compound, space group, system, theory, remark, substitution energy E_sub [eV]
rhombohedral MnS, R-3m, "Fe_Mn center, site fraction 1/14", SevenNet-l3i5 (machine-learned potential), -, 1.13
cubic O₃SrTi, -, "Bi_Sr center, site fraction 1/8", PET-MAD-S 1.6 (machine-learned potential), -, 6.03
InGa4Al2Sb7, P1, "Ge substituting for Al (site 2 of 2), 1 in 4", PBEsol, doubtful: it includes the strain energy of another functional's geometry, 0.86
α-SnO, P4/nmm, "In substituting for Sn, 1 in 16", LDA, doubtful: it includes the strain energy of another functional's geometry, 0.29
cubic Al₁₂Mg₁₆Sc, I-43m, "In_Mg center (16-fold site), site fraction 1/16", LDA, doubtful: it includes the strain energy of another functional's geometry, 0.05
tetragonal O₆PbSrTi₂, I4mm, "Nb_Ti center, site fraction 1/6", optB88-vdW, doubtful: it includes the strain energy of another functional's geometry, 1.19
ZrSnS4, P-3m1, "V substituting for Zr, 1 in 4", rVV10, -, 2.88
cubic ordered LiZnAs₀.₇₅P₀.₂₅, P-43m, "Al_Zn center, site fraction 1/8", PET-MAD-S 1.6 (machine-learned potential), -, 0.24
rhombohedral Al₇Te₁₀, R32, "Zn_Al center (site 3 of 3), site fraction 1/14", PBE+D3(BJ), doubtful: it includes the strain energy of another functional's geometry, 0.59
KNb4O5F, P4/mmm, "B substituting for O (4-fold site), 1 in 15", MACE-MPA-0 (machine-learned potential), -, 5.84
tetragonal ordered Hf₀.₅Zr₀.₅SiO₄, I-4m2, "B_Si center (site 2 of 2), site fraction 1/8", PBE, doubtful: it includes the strain energy of another functional's geometry, 3.72
triclinic Pb₅S₃Se₃Sn, P1, "Br_S center (next to 5 Pb and 1 Sn), site fraction 1/6", MACE-MPA-0 (machine-learned potential), -, -0.22